First-principles data

FeSO4 in Pmn2_1, #31 / PBEsol (remark: not the ground state) / max. atomic spin moment ms: 3.458 μB; vs experiment: FeSO4 (CrVO4 type, Cmcm): ordered moment = 4.1 μB (for Fe)